Simulation summary

compound & space group & theory & result \\
\hline
monoclinic O$_{12}$Re$_{2}$Tm$_{5}$ & C2/m & r2SCAN & net moment without 4f moments 1 μB per formula unit; magnetisation without 4f moments 0.049 T \\
monoclinic As$_{4}$HfPd$_{4}$TiZr & Pm & r2SCAN & resistivity times mean free path along worst axis 206 ×10⁻¹⁶ Ω m² \\
cubic AuCr$_{4}$S$_{8}$ & F$\bar{4}$3m & r2SCAN+SOC & orbital moments (spins along a, Au) 0.062 μB; orbital moments (spins along a, Cr) -0.021 μB \\
CaRhGe & P4/nmm & r2SCAN & states at the Fermi level 0.48 per eV per atom \\